monoclinic ZnInGaTe4 (C2) by PET-MAD-S 1.6 (machine-learned potential) => cell volume per atom 32.2 Å³/atom
trigonal SrSi2 (P-3m1), As substitutional on Si (As_Si), on 1 of 18 sublattice sites by PET-OMAD-S (machine-learned potential) => ΔE_sub 0.13 eV
rhombohedral Y4Hf3SnO14 (R-3m) by r2SCAN meta-GGA => CBM effective mass 0.69 m_e
monoclinic As2Se3 (C2/m) by PBE+D3(BJ) => reciprocal of the direction-averaged inverse hole effective mass 0.242 m_e
trigonal InAl2N3 (P3m1), neutral N vacancy defect (v_N) (site 3 of 6), 48-atom host supercell by r2SCAN meta-GGA => mean outward NN displacement Δr around the defect 0.022 Å, largest displacement magnitude among host-lattice atoms 0.472 Å
orthorhombic MoB4 (Immm), (110)-oriented surface, film thickness 7.6 Å by DFT (PBEsol) => mean nearest-neighbour distance 1.823 Å, slab thickness between the outermost nuclei 5.622 Å, closest atom–atom distance 1.677 Å
RhCo2 (P-3m1), (11-20) surface, 5.2 Å film by PET-OMat-S (machine-learned potential) => specific surface energy 2.35 J/m^2
trigonal TiNb3Al2C2 (P3m1), neutral Nb vacancy defect (v_Nb) (site 2 of 3), 32-atom host supercell by DFT (PBE) => mean outward NN displacement Δr around the defect 0.047 Å, largest displacement magnitude among host-lattice atoms 0.097 Å
monoclinic In5Al3P7As (Cm) by DFT (PBEsol) => formation energy from the elements -0.32 eV atom⁻¹
Mg4Zn3O7 (C2/m), neutral Zn vacancy (site 2 of 2), 56-atom cell by PBEsol+D3(BJ) (remark: doubtful: the moment doesn't fit the electron count, so bands are partly filled on this k-mesh) => M_tot per cell 0.645 μ_B, maximum spin magnetic moment on a single atom 0.102 μ_B
TaC, (001) surface slab, ca. 9 Å thick, outermost tantalum exchanged for niobium by DFT-LDA => average DOS within approximately ±0.2 eV of the Fermi level 0.417 states/eV per atom
orthorhombic CoFe (Cmmm), (010)-oriented surface, film thickness 8.1 Å by RPBE => average DOS within approximately ±0.2 eV of the Fermi level 0.844 states/eV per atom, DOS spin polarization near E_F -66.38 %, maximum spin magnetic moment on a single atom 2.927 μ_B
CdI2-type PtO2, nanosheet, 4-layer slab by vdW-DF-C09 => reciprocal of the direction-averaged inverse hole effective mass 1.772 m_e
rhombohedral TaNbC2 (R-3m) by r²SCAN+rVV10 => average DOS within approximately ±0.4 eV of the Fermi level 0.326 states/eV per atom
GeC, neutral Ge vacancy defect (v_Ge) in a sheet, 32-atom supercell, C-rich conditions by DFT-LDA (remark: doubtful: it includes the strain energy of another functional's geometry) => formation energy E_f 10.32 eV
cubic ZnNiIn4O8 (F-43m) by DFT (PBE) (remark: doubtful: it includes the strain energy of another functional's geometry) => formation energy from the elements -1.34 eV atom⁻¹
orthorhombic K2GeAs2 (Ibam) by r²SCANh => calculated widest DOS gap near the Fermi level E_F 1.673 eV, calculated occupied-unoccupied gap 1.673 eV
monoclinic SnGe2Si3N8 (Pm) by r2SCAN meta-GGA => calculated bandgap 3.08 eV
tetragonal InGaSe2 (P4/nbm) by r²SCAN+SOC (remark: doubtful: it includes the strain energy of another functional's geometry) => E_mix (ref. InSe and GaSe, both I4/mcm) 18.05 meV atom⁻¹
wurtzite ZnSe by HSE06@PBE => calculated widest DOS gap near the Fermi level E_F 2.287 eV, calculated occupied-unoccupied gap 2.287 eV; vs observed: band gap = 2.8 eV (wurtzite, 300 K, direct)
GeSb2Se2Te2 (R-3m), (10-11) surface, 7.1 Å film by r²SCAN+rVV10 => average DOS within approximately ±0.2 eV of the Fermi level 0.367 states/eV per atom
monoclinic Sb3AsO6 (P2_1) by PBE+D3(BJ) (remark: doubtful) => cell volume per atom 16.6 Å³/atom
LaNi2Si2, (100) surface slab, ~8 Å thick, indexed on the ordered crystal's axes, outermost La replaced by Ca by DFT (PBE) => workfunction 3.77 eV
rhombohedral B2NP (R3m), (11-20)-oriented surface, film thickness 4.3 Å by DFT (PBE) (remark: doubtful: it includes the strain energy of another functional's geometry) => specific surface energy 0.92 J/m^2